Calculated properties

| compound | symmetry | case | method | remark | result |
|---|---|---|---|---|---|
| Y-Fe-Co compound Y2FeCo2 | Immm | - | r²SCAN + SOC | - | magnetocrystalline anisotropy energy per unit volume 1.06 MJ/m³; E_MCA 0.20 meV per magnetic atom |
| CaIrF6 (calcium iridium fluoride) | Fm-3m | 193Ir Mössbauer parameters | r2SCAN | - | electric quadrupole splitting at the iridium nucleus -7.25 mm/s; principal EFG component Vzz at the Ir site -47.0 ×10²¹ V/m²; asymmetry parameter η of the Ir EFG tensor 0.00 |
| paraelectric strontium bismuth tantalate | I4/mmm | free holes | HSE06 + SOC | - | S (600 K, doping 1e+18 cm⁻³) 795 μV K⁻¹; S (600 K, doping 1e+19 cm⁻³) 597 μV K⁻¹; S (600 K, doping 1e+20 cm⁻³) 399 μV K⁻¹; S (600 K, doping 1e+21 cm⁻³) 201 μV K⁻¹ |
| Bi2Te2S/WSe2 vdW heterojunction | - | - | r²SCAN+rVV10 with HSE06 band edges | this method failed a lab check: barrier for holes | valence band offset Ev(WSe2) − Ev(Bi2Te2S) 0.324 eV |
| Zn4MnTe5 (zinc manganese telluride) | I-4 | - | r²SCAN+rVV10 | - | root-mean-square displacement of zinc along the c axis at 298 K 0.126 Å; root-mean-square displacement of zinc perpendicular to the c axis at 298 K 0.126 Å; root-mean-square displacement of manganese along the c axis at 298 K 0.125 Å; root-mean-square displacement of manganese perpendicular to the c axis at 298 K 0.126 Å; root-mean-square displacement of tellurium along the c axis at 298 K 0.109 Å; root-mean-square displacement of tellurium perpendicular to the c axis at 298 K 0.109 Å |
| C28H14F10N4 | P-1 | - | r²SCAN+rVV10 shifted to the HSE06 gap | - | Abbe no. 7.9 |
| MgZnO2 | R-3m | interstitial Zn, in the growth that favours it most | r²SCAN with HSE06 band edges | further charges may be stable | formation energy in the +2 charge state with the Fermi level at the valence band maximum -1.39 eV |
| KAuZrTe3 (potassium gold zirconium telluride) | P21/m | 197Au Mössbauer parameters | r²SCAN+rVV10 | - | electric quadrupole splitting at the gold nucleus 0.61 mm/s; principal EFG component Vzz at the Au site 5.50 ×10²¹ V/m²; asymmetry parameter η of the Au EFG tensor 0.51 |
| Sc-Mg-Co compound ScMg2Co | P4mm | - | r²SCAN + SOC | - | orbital moment μL of Sc for spins parallel to the c axis -0.008 μ_B |
| Fe-Pd-Bi compound FePd12Bi3 | P4/mmm | - | r²SCAN + SOC | - | orbital moment μL of Fe for spins parallel to the c axis 0.036 μ_B; Fe orbital magnetic moment (spin quantization axis along a) 0.062 μ_B |
| YFe2Si2 (yttrium iron silicide) | I4/mmm | - | r²SCAN + SOC | - | orbital moment μL of Y for spins parallel to the c axis 0.004 μ_B; orbital moment μL of Fe for spins parallel to the c axis 0.066 μ_B; orbital moment μL of Si for spins parallel to the c axis -0.001 μ_B; Y orbital magnetic moment (spin quantization axis along a) 0.011 μ_B; Fe orbital magnetic moment (spin quantization axis along a) 0.065 μ_B; Si orbital magnetic moment (spin quantization axis along a) -0.002 μ_B |
| SrMgSbF | P4/nmm | - | r²SCAN with HSE06 band edges | - | p-type doping limit above the VBM -0.14 eV |
| Pd2Pt8In | C2/m | - | r2SCAN | - | asymmetry parameter η of the Pd EFG tensor 0.07 |
| Sr-Rh compound Sr5Rh | Pnma | - | r2SCAN | - | principal EFG component Vzz at the Rh site -2.11 ×10²¹ V/m²; asymmetry parameter η of the Rh EFG tensor 0.71 |
| Ni-Rh-Ir compound NiRh4Ir | Cmc21 | - | r2SCAN | - | asymmetry parameter η of the Ni EFG tensor 0.65; principal EFG component Vzz at the Ir site 2.68 ×10²¹ V/m²; asymmetry parameter η of the Ir EFG tensor 0.89 |
| La3Mg2Rh3 | P63/mcm | - | r2SCAN | - | principal EFG component Vzz at the La site 6.16 ×10²¹ V/m²; asymmetry parameter η of the La EFG tensor 0.27; La quadrupolar coupling constant CQ (absolute value) 30.7 MHz; max. NQR freq. (La) 6.53 MHz; principal EFG component Vzz at the Mg site 0.15 ×10²¹ V/m²; asymmetry parameter η of the Mg EFG tensor 0.00 |
| Pb(111)/YOF(0001) interface | - | - | r²SCAN+rVV10 | - | interface distance d_int 3.00 Å |
| Sr-La-Ir compound SrLaIr4 | F-43m | - | r2SCAN | - | principal EFG component Vzz at the Ir site -22.7 ×10²¹ V/m²; asymmetry parameter η of the Ir EFG tensor 0.00; Ir quadrupolar coupling constant CQ (absolute value) 447 MHz; max. NQR freq. (Ir) 224 MHz |
| Pd2Te (palladium telluride) | Pnma | - | r2SCAN | - | CIE 1976 a* coordinate 2 |
| Ir(001)/α-silicon nitride-type Si3N4(10−10) interface | - | - | r²SCAN+rVV10 | this method failed its lab check | ideal work of separation 2.87 J/m²; W_adh (upper limit 2 × metal surface energy) 2.87 J/m²; Young–Dupré contact angle 101 ° |
| NaGaO2 | Pna21 | interstitial Ga | r²SCAN with HSE06 band edges | further charges may be stable | transition level (+/3+) above Ev 2.70 eV; transition level (+/3+) below Ec 1.96 eV |
| AgSO4 | P-1 | at 300 K | r2SCAN | - | lattice thermal conductivity along the a axis within a single 100 nm grain 2.7 W/m-K; κL along b in a single 100 nm grain 3.4 W/m-K; intragrain lattice thermal conductivity along c for a grain size of 100 nm 2.8 W/m-K |
| KFeUS3 (potassium iron uranium sulfide) | Cmcm | - | r2SCAN | - | K 3p electron count per atom (filled states) 6.0; occupied K 3p band center relative to the Fermi level -14.71 eV; Fe 3d electron count per atom (filled states) 6.5; occupied Fe 3d band center relative to the Fermi level -2.85 eV; U 6d electron count per atom (filled states) 2.6; U 5f electron count per atom (filled states) 3.0 |
| Ni-Pt-Ag compound Ni2Pt9Ag | P4/mmm | - | r²SCAN + SOC | - | magnetocrystalline anisotropy energy per unit volume -0.54 MJ/m³; E_MCA -0.30 meV per magnetic atom |